- am-InGaZnO$_{4}$, O atom (bonded to 1 In, 1 Ga and 1 Zn; 2.76 Å from the defect) at an O vacancy holding one H (charge -1; as H on metal; the missing O was bonded to 1 Ga and 2 Zn; nearest metals Ga at 1.7 Å, Zn at 1.9 Å, Zn at 2.1 Å, Ga at 3.2 Å and Ga at 3.6 Å): LAK on r2SCAN geometries (remark: such values missed their lab check; a learned potential made the glass; it may ionize in a larger cell; metals trap two of the electrons, and in HSE06 such forms are almost never as stable as charge +1) ¹⁷O quadrupolar coupling constant C_Q 4.90 MHz
- a-InGaZnO (In:Ga:Zn = 2:1:1), O atom (bonded to 2 In, 1 Ga and 1 Zn; 3.95 Å from the defect) at an O vacancy holding two H (charge 0; as two H on metals; the missing O was bonded to 4 In; nearest metals In at 1.9 Å, In at 2.4 Å, In at 2.6 Å, In at 3.5 Å and In at 3.6 Å): LAK on r2SCAN geometries (remark: such values missed their lab check; a learned potential made the glass; includes a lasting rearrangement of the glass) ¹⁷O quadrupolar coupling constant C_Q 1.06 MHz